Relaxed structures from a DFT study of a Ga vacancy near the interface of Al2O3 on In0.5Ga0.5As(110)

They can include metastable forms and reference structures, such as a clean host or a free molecule. Learned potentials proposed many of the starting structures, and made any amorphous part.

A periodic cell (Al60As54Ga29H4In24O90, charge +3), relaxed in r2SCAN:
261
Lattice="11.849 0 0 0 12.4576 0 0.4713 -0.3127 30.4117" pbc="T T T"
As 1.673 4.135 0.147
As 1.681 8.224 0.206
As 7.359 8.272 0.186
As 1.663 12.441 0.313
As 7.818 4.147 0.42
Ga 3.138 6.155 0.487
Ga 9.084 1.903 0.631
Ga 8.898 6.458 0.649
Ga 8.94 10.036 0.722
Ga 2.8 2.104 0.842
Ga 2.769 10.304 0.788
As 7.74 12.288 0.807
H 8.556 12.31 2.085
In 0.248 4.136 2.352
In 0.298 8.223 2.425
In 6.155 4.168 2.492
In 6.085 8.217 2.47
In 0.201 12.365 2.488
As 10.509 2.041 2.625
As 4.485 2.131 2.628
As 4.458 6.175 2.596
As 10.455 6.211 2.55
As 4.432 10.272 2.607
As 10.469 10.256 2.635
In 5.876 12.407 2.699
Ga 9.047 2.018 4.647
As 1.721 4.122 4.58
As 7.7 4.113 4.622
Ga 9.08 6.18 4.63
As 1.767 8.224 4.618
As 7.672 8.246 4.589
As 1.759 12.408 4.629
Ga 3.101 2.053 4.695
Ga 3.155 6.147 4.667
Ga 3.097 10.305 4.677
Ga 9.035 10.312 4.651
As 7.643 12.408 4.676
In 0.169 -0.039 6.702
As 10.402 2.031 6.736
In 0.171 4.094 6.689
In 6.115 4.095 6.716
As 4.502 6.164 6.739
As 10.408 6.172 6.728
In 0.161 8.239 6.677
In 6.1 8.232 6.684
As 4.505 10.324 6.709
As 10.419 10.338 6.705
In 6.084 -0.047 6.772
As 4.491 2.039 6.759
Ga 9.044 10.317 8.746
As 1.777 -0.055 8.78
As 7.7 -0.053 8.837
Ga 3.143 2.019 8.843
Ga 9.059 2.02 8.826
As 1.764 4.09 8.793
As 7.679 4.085 8.829
Ga 9.063 6.143 8.813
Ga 3.141 6.161 8.796
As 1.763 8.236 8.759
As 7.704 8.232 8.776
Ga 3.13 10.306 8.751
In 0.193 8.197 10.85
As 4.543 10.304 10.771
As 10.474 10.32 10.787
In 6.104 -0.064 10.915
In 0.196 -0.018 10.867
As 4.505 2.006 10.946
As 10.405 2.023 10.918
In 0.19 4.07 10.894
As 10.419 6.144 10.899
As 4.503 6.154 10.874
In 6.115 8.214 10.856
In 6.121 4.075 10.951
Ga 8.854 10.329 12.579
Ga 3.172 10.279 12.794
As 1.806 -0.128 12.923
Ga 3.137 6.143 12.932
As 1.761 8.247 12.931
As 7.69 -0.044 13.05
Ga 9.091 2.016 13.046
As 1.803 4.05 12.972
Ga 9.104 6.14 13.009
As 7.709 8.217 12.995
Ga 3.158 1.96 13.061
As 7.688 4.09 13.076
As 4.527 10.329 14.837
In 11.808 11.813 14.802
In 11.905 8.715 14.938
As 10.631 1.783 14.984
In 12.047 4.07 15.049
As 4.437 6.135 15.022
As 10.541 6.313 15.028
In 6.015 8.215 15.032
As 4.499 1.947 15.194
In 6.057 4.031 15.178
In 6.189 -0.139 15.257
Ga 2.599 6.47 16.664
As 9.095 10.08 16.718
Ga 3.033 10.366 16.763
As 1.565 -0.081 16.877
Ga 2.776 2.051 17.016
As 8.019 3.732 16.997
Ga 9.109 5.964 17.026
As 1.385 8.543 17.138
As 7.558 7.997 17.191
As 1.51 4.288 17.3
As 7.913 12.163 17.284
Ga 9.806 1.712 17.351
H 4.072 10.508 17.94
O 10.25 10.001 18.244
H 7.316 3.882 18.334
O 3.523 6.664 18.328
O 10.942 2.854 18.469
O 3.365 1.461 18.866
O 9.982 5.551 18.858
O 10.442 0.542 18.963
O 4.968 4.075 19.113
Al 11.382 4.487 19.158
Al 10.933 11.379 19.19
Al 2.084 0.134 19.26
Al 3.777 5.294 19.387
Al 3.831 7.854 19.59
Al 6.996 8.442 19.648
O 5.14 9.031 19.562
Al 9.686 9.102 19.742
O 8.007 9.867 19.699
O 0.74 11.177 19.684
O 8.723 7.651 19.845
Al 11.175 1.856 19.992
Al 3.997 2.688 19.973
O 6.236 11.603 20.017
O 2.753 4.094 20.214
O 3.157 11.268 20.205
O 1.091 1.343 20.269
Al 8.973 6.022 20.252
O 2.252 8.359 20.338
Al 4.83 10.63 20.305
O 5.905 2.294 20.378
Al 6.214 4.014 20.392
O 0.664 5.677 20.39
O 7.323 5.383 20.515
O 4.513 6.503 20.506
Al 1.836 10.105 20.511
O 11.249 8.552 20.623
O 10.046 10.76 20.715
Al 6.275 0.685 20.781
O 10.892 3.607 20.759
Al 8.04 11.204 20.768
Al 0.741 7.386 20.887
O 8.016 0.533 21.085
O 6.672 7.944 21.399
Al 1.647 4.604 21.499
Al 5.911 6.315 21.615
O 10.636 1.166 21.66
O 3.527 2.15 21.659
Al 1.843 1.771 21.8
O 5.42 4.498 21.913
O 9.789 5.938 21.868
Al 11.145 9.96 21.962
O 5.193 0.402 22.074
O 1.148 9.973 22.131
O 4.952 10.191 22.072
Al 8.979 1.406 22.228
Al 10.159 4.205 22.263
O 7.724 10.493 22.391
O 1.112 3.191 22.512
O 8.703 3.137 22.609
Al 6.42 9.259 22.552
O 2.597 5.444 22.71
O 0.528 7.072 22.687
O 1.386 0.49 22.959
Al 4.781 1.968 23.007
Al 10.59 7.15 23.009
Al 11.437 0.418 23.054
O 10.379 8.88 23.149
O 5.162 6.596 23.173
Al 4.713 11.592 23.234
O 10.99 11.239 23.28
Al 4.298 5.028 23.352
O 8.903 0.434 23.704
O 11.105 4.397 23.721
Al 1.925 9.66 23.701
O 2.852 8.177 23.811
O 6.409 1.95 23.886
Al 1.929 6.618 23.913
O 4.233 3.411 24.046
Al 7.916 11.388 23.964
Al 7.544 3.29 24.118
O 3.179 10.876 24.124
O 4.049 0.727 24.162
O 6.092 8.743 24.18
O 6.211 11.672 24.183
Al 0.433 2.999 24.302
O 11.142 1.565 24.351
Al 4.488 7.655 24.403
Al 2.307 0.572 24.491
O 10.088 6.721 24.628
Al 10.675 10.033 24.59
O 6.868 4.746 24.656
O 3.563 6.027 24.912
O 0.653 9.675 24.895
O 2.024 2.243 24.965
O 8.826 10.258 24.952
Al 9.47 1.276 25.225
Al 5.95 0.639 25.288
O 8.779 2.914 25.348
Al 11.196 5.342 25.27
O 0.87 6.402 25.387
Al 3.662 2.794 25.59
O 12.047 3.842 25.862
Al 6.516 8.516 25.899
O 2.021 -0.207 26.033
O 7.683 0.443 25.953
Al 3.297 11.02 25.961
O 7.485 7.016 26.068
O 4.781 8.186 26.125
Al 9.234 7.039 26.162
O 4.985 1.808 26.348
Al 6.81 5.315 26.288
O 4.899 11.484 26.309
O 10.74 10.328 26.367
Al 3.748 5.617 26.647
O 2.96 3.994 26.743
O 10.162 5.656 26.767
O 2.486 9.711 26.815
Al 0.622 9.951 26.76
Al 8.947 10.104 26.785
O 10.056 1.41 26.875
O 7.098 9.826 26.926
O 5.338 5.444 27.091
Al 1.15 6.821 27.138
Al 8.947 3.054 27.151
Al 1.289 3.675 27.248
O 9.416 8.377 27.292
O 2.865 6.966 27.441
O 7.696 4.313 27.485
Al 3.701 8.57 27.518
O 12.123 8.282 27.589
Al 7.885 0.337 27.723
Al 5.72 10.74 27.698
Al 1.729 0.329 27.795
O 0.916 1.983 27.818
O 0.712 5.273 27.953
O 0.474 11.468 27.963
O 9.046 11.467 27.987
Al 4.929 1.219 28.095
Al 11.056 1.859 28.231
O 6.248 -0.117 28.306
O 3.355 0.568 28.252
O 8.002 1.99 28.266
O 10.369 3.505 28.314
Al 10.825 5.208 28.349
O 4.691 9.595 28.493
Al 10.636 8.257 28.617
Al 10.698 11.484 28.779
Al 6.915 3.321 28.851
O 5.394 2.571 29.059
O 10.493 6.607 29.36
O 10.681 0.717 29.507
O 10.57 9.816 29.496
H 4.683 5.886 29.761

A periodic cell (Al60As54Ga29H4In24O90, net moment 1 μB), relaxed in r2SCAN:
261
Lattice="11.849 0 0 0 12.4576 0 0.4713 -0.3127 30.4117" pbc="T T T"
As 1.558 4.022 0.17
As 1.55 8.135 0.212
As 7.345 8.224 0.154
As 7.824 4.105 0.418
As 1.516 12.297 0.369
Ga 3.009 6.084 0.498
Ga 9.079 1.871 0.613
Ga 8.889 6.426 0.649
Ga 8.905 10.028 0.695
As 7.7 12.261 0.783
Ga 2.617 1.961 0.898
Ga 2.651 10.19 0.878
H 8.469 12.274 2.087
In 0.144 4.041 2.386
In 6.011 8.115 2.437
In 6.055 4.063 2.456
In 0.202 8.134 2.462
As 4.371 2.02 2.61
As 4.374 6.067 2.575
As 10.37 6.118 2.584
As 4.348 10.15 2.634
In 0.081 12.253 2.557
As 10.416 1.941 2.654
As 10.36 10.147 2.658
In 5.772 12.307 2.67
As 1.616 4.007 4.599
As 7.563 3.985 4.616
Ga 8.939 6.066 4.643
As 1.666 8.105 4.639
As 7.535 8.117 4.593
Ga 2.987 1.941 4.703
Ga 8.906 1.902 4.659
Ga 3.056 6.04 4.662
Ga 2.998 10.191 4.722
Ga 8.893 10.189 4.659
As 1.654 12.283 4.664
As 7.509 12.281 4.662
As 10.255 1.88 6.743
In 5.964 3.956 6.72
In 11.86 3.958 6.684
As 10.259 6.029 6.734
In 5.957 8.093 6.702
In 11.859 8.104 6.677
As 10.264 10.191 6.711
In 11.865 12.271 6.715
As 4.339 1.896 6.779
As 4.357 6.02 6.75
As 4.365 10.179 6.767
In 5.939 12.276 6.767
Ga 2.936 1.884 8.842
Ga 8.892 1.869 8.838
As 1.563 3.946 8.807
As 7.514 3.932 8.84
Ga 2.948 6.012 8.788
Ga 8.894 6 8.819
As 1.58 8.088 8.777
As 7.538 8.084 8.797
Ga 2.953 10.161 8.805
Ga 8.89 10.174 8.771
As 1.595 12.249 8.806
As 7.527 12.249 8.839
As 4.301 5.993 10.849
In 11.814 8.053 10.849
As 10.243 10.158 10.828
As 10.22 1.847 10.944
As 4.28 1.853 10.936
In 5.9 3.91 10.934
In 11.857 3.894 10.938
As 10.227 5.965 10.912
In 5.912 8.054 10.866
As 4.32 10.134 10.856
In 11.841 12.246 10.88
In 5.869 12.25 10.882
Ga 8.751 10.218 12.785
Ga 2.942 5.971 12.909
As 1.515 8.046 12.948
Ga 2.936 10.069 12.896
As 1.625 12.173 12.945
Ga 8.829 1.864 13.031
As 1.644 3.862 13.012
Ga 8.796 5.983 12.954
As 7.459 8.078 12.974
As 7.408 12.279 12.983
Ga 3.043 1.781 13.111
As 7.426 3.915 13.076
In 11.615 8.145 14.942
As 9.966 10.211 14.886
In 11.716 12.196 14.866
As 4.26 5.911 14.987
As 10.225 5.96 14.964
As 4.226 10.02 14.986
As 10.294 1.87 15.082
In 11.906 3.943 15.102
In 5.855 7.966 15.079
As 4.457 1.627 15.259
In 5.898 3.832 15.273
In 6.178 11.782 15.308
Ga 2.525 6.334 16.678
As 8.319 10.551 16.712
Ga 2.592 9.864 16.805
As 1.514 12.17 16.993
Ga 2.769 1.982 17.055
As 7.917 3.806 17.082
Ga 8.965 6.055 17.082
As 0.953 8.106 17.178
As 7.483 8.146 17.164
As 1.454 4.172 17.322
Ga 9.693 1.821 17.564
O 3.555 6.749 18.245
H 3.459 9.552 18.181
O 10.653 10.048 18.336
H 7.249 3.852 18.444
O 10.829 2.956 18.587
Al 11.445 11.53 18.604
O 10.588 0.558 18.944
O 3.408 1.565 18.886
O 10.018 5.671 18.891
O 5.055 4.243 19.065
Al 11.413 4.579 19.164
Al 2.201 0.221 19.374
Al 3.894 5.484 19.401
Al 3.922 8.11 19.358
O 5.323 9.219 19.512
O 5.938 12.015 19.466
Al 7.156 8.738 19.671
Al 9.925 9.395 19.747
O 8.873 7.957 19.821
O 8.05 10.234 19.832
O 0.877 11.343 19.82
Al 4.135 2.834 19.924
Al 11.219 1.899 20.031
O 2.883 4.233 20.188
Al 9.068 6.308 20.249
Al 4.978 10.823 20.2
O 3.274 11.376 20.232
O 1.169 1.467 20.3
O 6.034 2.457 20.338
Al 6.349 4.194 20.308
O 2.36 8.494 20.306
O 0.812 5.839 20.384
O 4.622 6.772 20.396
O 7.422 5.616 20.483
Al 6.368 0.771 20.554
Al 1.964 10.216 20.556
O 11.19 3.749 20.796
O 11.371 8.625 20.788
Al 0.895 7.521 20.891
O 10.189 10.804 20.962
O 8.065 0.578 21.074
Al 8.526 11.308 21.086
O 6.83 8.143 21.419
Al 1.761 4.737 21.452
Al 5.992 6.539 21.524
O 3.706 2.261 21.618
O 10.565 1.308 21.669
Al 2.021 1.905 21.771
O 5.496 4.699 21.794
O 9.94 6.124 21.844
O 5.363 0.468 21.955
O 5.14 10.33 21.98
Al 11.309 10.05 22.062
Al 10.381 4.399 22.208
O 1.297 10.073 22.186
Al 8.815 1.601 22.298
O 1.33 3.318 22.5
O 8.954 3.391 22.578
Al 6.596 9.45 22.592
O 7.881 10.698 22.618
O 2.737 5.533 22.701
O 0.701 7.195 22.727
O 1.539 0.6 22.893
Al 11.552 0.553 22.928
Al 5.073 2.058 22.865
Al 10.755 7.311 22.996
O 5.272 6.718 23.125
Al 4.823 11.704 23.095
O 6.835 2.199 23.26
Al 4.462 5.114 23.28
O 10.551 9.017 23.303
O 11.174 11.403 23.386
O 11.339 4.56 23.67
Al 2.023 9.739 23.735
O 9.035 0.627 23.81
Al 2.075 6.701 23.911
O 2.979 8.282 23.874
O 4.513 3.477 24.008
Al 7.742 3.51 23.984
O 4.254 0.824 24.112
O 3.263 11.005 24.1
O 11.414 1.742 24.239
Al 0.681 3.164 24.22
O 6.195 8.839 24.194
O 6.18 11.677 24.194
Al 7.946 11.663 24.257
Al 2.473 0.637 24.424
Al 4.626 7.739 24.39
O 10.218 6.793 24.604
O 6.97 4.851 24.656
Al 10.775 10.208 24.669
O 2.216 2.327 24.892
O 3.716 6.094 24.898
O 0.793 9.823 24.973
Al 9.873 1.578 25.074
O 8.929 10.427 25.061
Al 11.348 5.441 25.24
O 8.918 3.049 25.288
O 1.02 6.484 25.403
Al 5.717 0.341 25.504
Al 3.825 2.869 25.515
O 12.203 3.919 25.814
O 7.487 0.282 25.932
Al 6.619 8.588 25.905
Al 3.301 11.015 25.933
O 2.184 -0.084 26.021
O 7.601 7.095 26.052
Al 9.358 7.1 26.132
O 4.888 8.248 26.14
Al 6.921 5.405 26.287
O 4.989 1.77 26.373
O 4.892 11.428 26.402
O 10.835 10.343 26.469
Al 3.871 5.671 26.627
O 3.092 4.042 26.703
O 10.298 5.72 26.738
O 10.164 1.481 26.78
Al 0.71 9.967 26.82
Al 9.03 10.139 26.846
O 2.572 9.736 26.87
O 7.163 9.867 26.994
Al 9.021 3.109 27.094
O 5.456 5.513 27.104
Al 1.414 3.721 27.216
Al 1.26 6.856 27.163
O 9.494 8.403 27.311
O 7.809 4.386 27.462
O 2.977 6.996 27.451
Al 3.806 8.589 27.538
O 12.209 8.3 27.615
Al 7.88 0.351 27.657
Al 1.821 0.397 27.773
O 0.99 2.031 27.76
Al 5.779 10.732 27.81
O 0.575 11.536 27.942
O 0.816 5.297 27.951
O 9.096 11.549 27.978
O 8.037 2.02 28.127
Al 4.956 1.292 28.171
Al 11.13 1.906 28.193
O 6.26 -0.081 28.346
O 10.43 3.544 28.265
Al 10.919 5.24 28.33
O 3.397 0.628 28.387
Al 10.713 8.271 28.641
O 4.767 9.571 28.572
Al 10.772 11.523 28.747
Al 7.008 3.377 28.801
O 5.472 2.683 29.012
O 10.545 6.612 29.357
O 10.72 0.762 29.451
O 10.599 9.855 29.475
H 4.534 5.783 29.75

A periodic cell (Al60As54Ga29H4In24O90, charge +3), relaxed in r2SCAN:
261
Lattice="11.849 0 0 0 12.4576 0 0.4713 -0.3127 30.4117" pbc="T T T"
As 1.616 4.026 0.156
As 1.574 8.122 0.244
As 7.352 8.222 0.186
As 1.568 12.309 0.345
As 7.819 4.093 0.417
Ga 3.055 6.09 0.507
Ga 9.074 1.866 0.629
Ga 8.889 6.418 0.673
Ga 8.916 10.016 0.735
As 7.714 12.247 0.803
Ga 2.674 1.971 0.898
Ga 2.684 10.189 0.857
H 8.502 12.268 2.097
In 0.191 4.037 2.363
In 6.094 4.063 2.474
In 0.244 8.125 2.502
In 6.038 8.113 2.461
In 0.134 12.256 2.534
As 10.461 1.938 2.645
As 4.427 2.014 2.622
As 4.415 6.064 2.594
As 10.412 6.107 2.587
As 4.38 10.146 2.633
As 10.416 10.148 2.671
In 5.811 12.294 2.691
Ga 8.967 1.897 4.649
As 1.681 4.001 4.583
As 7.634 3.986 4.621
Ga 9.007 6.064 4.645
As 7.611 8.115 4.594
As 1.721 12.283 4.649
Ga 3.052 1.938 4.697
Ga 3.108 6.038 4.671
As 1.72 8.1 4.7
Ga 3.05 10.187 4.713
Ga 8.966 10.185 4.67
As 7.579 12.272 4.673
As 10.347 1.874 6.729
In 6.045 3.959 6.71
In 11.94 3.952 6.655
As 10.354 6.027 6.745
In 6.038 8.089 6.681
As 10.359 10.184 6.73
In 11.949 12.267 6.692
As 4.435 1.889 6.775
As 4.434 6.023 6.759
In 11.951 8.1 6.768
As 4.443 10.169 6.757
In 6.024 12.263 6.769
Ga 3.035 1.877 8.809
Ga 9.006 1.864 8.805
As 1.671 3.94 8.775
As 7.642 3.927 8.822
Ga 3.039 6.007 8.783
Ga 9.008 6.005 8.81
As 7.654 8.079 8.774
Ga 3.045 10.159 8.776
Ga 9.004 10.159 8.775
As 1.7 12.243 8.785
As 7.652 12.244 8.84
As 1.673 8.085 8.931
As 4.451 5.969 10.813
In 6.031 8.048 10.807
As 4.467 10.142 10.791
In 5.982 12.27 10.839
As 4.37 1.847 10.93
As 10.384 1.846 10.912
In 6.021 3.876 10.872
In 12.005 3.895 10.894
As 10.368 5.954 10.944
As 10.37 10.168 10.876
In 11.982 12.24 10.857
In 11.908 8.057 11.037
Ga 3.162 10.123 12.833
Ga 8.829 10.227 12.756
Ga 8.973 1.858 12.929
Ga 3.212 5.876 12.897
Ga 8.901 5.999 12.914
As 7.59 8.08 12.92
As 7.543 12.315 12.949
As 1.783 3.852 12.989
As 7.609 3.898 12.993
As 1.726 12.138 12.958
Ga 3.154 1.744 13.091
As 1.874 8.009 13.156
As 4.56 10.128 14.83
As 4.596 5.797 14.933
In 11.883 12.178 14.944
As 10.457 1.871 15.04
In 5.991 7.971 14.977
As 9.87 10.414 14.983
In 12.057 3.985 15.058
As 10.165 5.856 15.095
As 4.602 1.632 15.227
In 6.16 3.69 15.152
In 6.348 11.934 15.268
As 1.671 8.17 15.622
In 10.979 8.224 15.577
Ga 2.78 6.106 16.481
Ga 2.897 10.155 16.54
As 8.242 10.591 16.808
Ga 2.922 1.966 17.007
As 1.679 12.255 16.959
As 7.952 3.606 17.202
Ga 8.911 5.923 17.213
As 7.424 8.108 17.175
As 1.554 4.163 17.276
Ga 9.999 1.997 17.436
H 3.218 9.43 17.969
O 3.349 6.746 18.191
O 10.602 9.957 18.358
H 7.127 3.426 18.453
O 11.049 3.02 18.567
O 10.448 0.663 18.873
O 3.357 1.566 18.889
O 9.983 5.661 18.931
O 4.972 4.244 19.054
Al 11.012 11.463 19.096
Al 2.101 0.235 19.338
Al 11.431 4.655 19.268
Al 3.773 5.467 19.345
Al 3.786 8.091 19.304
O 5.178 9.214 19.448
O 5.926 11.946 19.491
Al 7.02 8.695 19.662
Al 9.783 9.241 19.706
O 8.724 7.846 19.79
O 8.032 10.135 19.846
O 0.771 11.376 19.784
Al 4.041 2.834 19.94
Al 11.165 1.967 20.077
O 2.786 4.234 20.181
O 2.195 8.488 20.197
Al 4.88 10.808 20.203
O 3.174 11.347 20.163
O 1.088 1.472 20.299
O 5.933 2.44 20.328
Al 6.233 4.175 20.335
Al 8.965 6.232 20.3
O 4.501 6.767 20.326
O 0.713 5.819 20.379
O 7.325 5.562 20.463
Al 1.853 10.22 20.507
Al 6.269 0.752 20.561
O 11.032 3.748 20.814
O 11.229 8.605 20.754
O 10.178 10.916 20.785
Al 0.781 7.52 20.927
O 7.977 0.563 21.058
Al 8.427 11.297 21.062
O 6.696 8.129 21.387
Al 1.711 4.728 21.487
Al 5.843 6.532 21.506
O 10.469 1.296 21.648
O 3.608 2.267 21.626
Al 1.93 1.889 21.79
O 5.372 4.707 21.787
O 5.236 0.446 21.93
O 9.845 6.105 21.875
Al 11.204 10.054 22.023
O 5.059 10.312 21.965
O 1.195 10.028 22.134
Al 8.678 1.598 22.315
Al 10.28 4.382 22.269
O 1.219 3.311 22.488
O 8.857 3.382 22.602
Al 6.516 9.433 22.591
O 7.837 10.659 22.586
O 2.658 5.533 22.72
O 0.603 7.183 22.722
O 1.433 0.579 22.891
Al 11.441 0.553 22.934
Al 4.973 2.031 22.876
Al 10.657 7.292 23.036
O 5.162 6.727 23.107
Al 4.73 11.685 23.097
O 6.762 2.175 23.213
O 10.426 9.012 23.233
Al 4.391 5.109 23.325
O 11.05 11.378 23.315
O 11.263 4.564 23.698
Al 1.934 9.726 23.707
O 8.963 0.609 23.8
Al 1.999 6.691 23.941
O 2.892 8.27 23.856
O 4.438 3.453 24.006
Al 7.634 3.491 24.004
O 4.167 0.8 24.1
O 3.178 10.984 24.072
O 11.317 1.742 24.236
Al 0.602 3.154 24.243
O 6.124 8.825 24.188
O 6.12 11.679 24.155
Al 7.879 11.647 24.271
Al 2.385 0.62 24.422
Al 4.543 7.741 24.395
O 10.153 6.805 24.642
Al 10.681 10.181 24.64
O 6.838 4.83 24.657
O 2.143 2.315 24.869
O 3.647 6.082 24.904
O 0.689 9.806 24.923
O 8.846 10.389 25.044
Al 9.778 1.567 25.083
O 8.813 3.03 25.296
Al 11.282 5.434 25.279
O 0.948 6.479 25.418
Al 5.658 0.31 25.508
Al 3.752 2.846 25.522
O 12.141 3.908 25.833
O 7.434 0.248 25.919
Al 6.548 8.569 25.908
Al 3.226 10.999 25.921
O 2.095 -0.112 26.003
O 7.529 7.074 26.051
O 4.812 8.243 26.133
Al 9.282 7.088 26.173
Al 6.84 5.388 26.298
O 4.94 1.753 26.353
O 10.757 10.319 26.432
O 4.828 11.391 26.368
Al 3.798 5.655 26.644
O 3.024 4.022 26.701
O 10.089 1.472 26.779
O 10.222 5.702 26.76
O 2.487 9.71 26.832
Al 0.626 9.952 26.8
Al 8.962 10.121 26.846
O 7.093 9.851 26.989
Al 8.949 3.098 27.108
O 5.381 5.512 27.119
Al 1.352 3.706 27.245
Al 1.19 6.848 27.189
O 9.421 8.395 27.339
O 7.734 4.371 27.47
O 2.907 6.983 27.458
Al 3.726 8.58 27.534
O 12.138 8.294 27.619
Al 7.823 0.332 27.658
Al 1.749 0.371 27.774
O 0.927 2.011 27.762
Al 5.706 10.716 27.801
O 0.498 11.513 27.932
O 0.749 5.284 27.963
O 9.042 11.531 27.977
O 7.967 2.001 28.131
Al 4.9 1.279 28.161
Al 11.066 1.89 28.189
O 6.193 -0.097 28.32
O 3.344 0.599 28.327
O 10.367 3.527 28.27
Al 10.853 5.222 28.351
O 4.679 9.57 28.566
Al 10.651 8.264 28.661
Al 6.947 3.358 28.822
Al 10.71 11.512 28.767
O 5.409 2.661 29.022
O 10.508 6.603 29.373
O 10.675 0.75 29.457
O 10.564 9.848 29.492
H 4.596 5.803 29.775
